Calculated properties

With r²SCAN, we obtain for O-vacancy defect near the interface of an amorphous Al2O3 film on amorphous SiO2 (6.1 Å into the amorphous SiO2 from interface 1, total charge +1, reaction: among the atoms of Si-H-Si, a step that breaks Si-H and forms O-H) (remark: one path at one site in one model; a more direct path may be much lower; may include a change elsewhere in the stack; more than one step, with one saddle converged; not checked against measurements) an activation barrier in the forward direction of 3.19 eV and a reverse energy barrier of 1.00 eV. Calculations on dangling bond on a silicon atom with two Si and one O nearest neighbors, in the vicinity of the SiO2/Si(001) interface (1.2 Å into the Si from interface 1, total charge 0, reaction: Si-H → bare Si + H on a nearby anion) with RPBE (remark: one path at one site in one model; the same calculation in HSE06 missed its lab check) yield an activation barrier in the forward direction of 2.61 eV. With r2SCAN+rVV10, we obtain for a Ge3≡Ge• dangling bond near the GeO2/Ge(111) interface (1.0 Å into the Ge from interface 1, total charge 0, reaction: Ge• + H2 → Ge-H + H) (remark: one path at one site in one model; the released atom ends up bonded, not free; may include a change elsewhere in the stack; the reactants have a lower arrangement; not checked against measurements) an activation barrier in the forward direction of 0.95 eV and an E_FS − E_IS of 0.12 eV. Calculations on the oxygen vacancy near the interface between nitrided SiO2 and the polar faces of 4H-SiC (0.4 Å into the amorphous SiO2 from interface 1, the Si face, (0001), of 4H-SiC against nitrided SiO2, total charge 0, reaction: Si-Si + HF → Si-F + H-Si) with RPBE (remark: one path at one site in one model; may include a change elsewhere in the stack; not checked against measurements) yield an activation barrier in the forward direction of 1.13 eV, a reverse energy barrier of 2.03 eV and an E_FS − E_IS of -0.90 eV. With r²SCAN, we obtain for an N dangling bond (backed by two Si) near the interface of nitrided SiO2 on Si0.75Ge0.25(110) strained to Si (0.3 Å into the amorphous SiO2 from interface 2, total charge 0, reaction: N-H + H′2 → N-H′ + HH′) (remark: one path at one site in one model; the same calculation in HSE06 missed its lab check) an activation barrier in the forward direction of 3.23 eV, a reverse energy barrier of 3.23 eV and an E_FS − E_IS of 0.00 eV. With RPBE, we obtain for an O vacancy near the interface of SiO2 on Si0.5Ge0.5(001) strained to Si (0.9 Å into the Si0.5Ge0.5 from interface 1, total charge 0, reaction: Si-Si + HCl → Si-Cl + H-Si) (remark: one path at one site in one model; not checked against measurements) an activation barrier in the forward direction of 0.60 eV, a reverse energy barrier of 1.63 eV and an E_FS − E_IS of -1.04 eV. Calculations on an O vacancy near the interface of SiO2 on the polar faces of GaN (3.0 Å into the amorphous SiO2 from interface 1, the Ga face, (0001), of GaN against SiO2, total charge 0, reaction: Si-Si + H2O → Si-OH + H-Si) with HSE06 (remark: one path at one site in one model; may include a change elsewhere in the stack; not checked against measurements) yield an activation barrier in the forward direction of 1.10 eV, a reverse energy barrier of 1.79 eV and an E_FS − E_IS of -0.69 eV. With HSE06, we obtain for vacant O site near the junction of HfSiO4 with the (001) surface of Si (2.7 Å into the amorphous HfSiO4 from interface 1, the upper (001) face of Si against HfSiO4, total charge +1, reaction: H in the O vacancy → the vacancy + H on a nearby anion) (remark: one path at one site in one model; not checked against measurements) an activation barrier in the forward direction of 1.75 eV. Calculations on a near-interface Ga dangling bond backed by three N, SiO2 on the polar faces of Al0.25Ga0.75N (0.6 Å into the Al0.25Ga0.75N from interface 1, the metal face, (0001), of Al0.25Ga0.75N against SiO2, total charge 0, reaction: Ga-H → bare Ga + H on a nearby anion) with r²SCAN (remark: one path at one site in one model; not checked against measurements) yield an activation barrier in the forward direction of 1.97 eV. With HISS, we obtain for a regular Hf-O bond near the interface of orthorhombic HfO2(100) on amorphous SiO2 (0.6 Å into the orthorhombic HfO2 from interface 1, total charge 0, reaction: Hf-O + H2 → Hf-H + H-O) (remark: one path at one site in one model; not checked against measurements) an activation barrier in the forward direction of 1.63 eV, a reverse energy barrier of 0.95 eV and an E_FS − E_IS of 0.68 eV. Calculations on a host N atom near the interface of Si3N4 on Si(001) (2.0 Å into the amorphous Si3N4 from interface 2, total charge +1, reaction: H in a bond of the channel → H on the interface's N) with HSE06 (remark: one path at one site in one model; not checked against measurements) yield an activation barrier in the forward direction of 2.08 eV, a reverse energy barrier of 1.89 eV and an E_FS − E_IS of 0.19 eV.